{"formula": "rhombohedral Pt₃NiTe₈", "sg": "R-3m", "xc": "r²SCAN+D3(BJ)", "volume per atom [Å3/atom]": 26.2}
{"formula": "monoclinic Zr₄Fe₂Pt₂SbAs₃", "sg": "C2", "case": "-4.5% isotropic strain within the (100) plane", "xc": "r2SCAN meta-GGA", "volume per atom [Å3/atom]": 17.7}
{"formula": "hexagonal FeN₃O₃Br", "sg": "P6₃mc", "case": "external pressure of 3 GPa", "xc": "rVV10", "volume per atom [Å3/atom]": 15.1}
{"formula": "orthorhombic LiNaBi₂Ti₄O₁₂", "sg": "Amm2", "xc": "DFT (PBEsol)", "remark": "doubtful: it relaxed to a cell whose proportions differ from the given one's by over 8%", "volume per atom [Å3/atom]": 12.2}
{"formula": "Nb15Al", "sg": "Pm-3m", "xc": "r2SCAN meta-GGA", "volume per atom [Å3/atom]": 17.9}
{"formula": "triclinic W₂MoSe₃STe₂", "sg": "P1", "case": "Cm atomic arrangement with 42% mixed pairs", "xc": "HSE06+D3", "volume per atom [Å3/atom]": 21.3}
{"formula": "monoclinic TaAg₄", "sg": "C2/m", "xc": "DFT (PBEsol)", "volume per atom [Å3/atom]": 16.7}
{"formula": "COS", "sg": "R3m", "xc": "r²SCAN+D3(BJ)", "volume per atom [Å3/atom]": 20.8}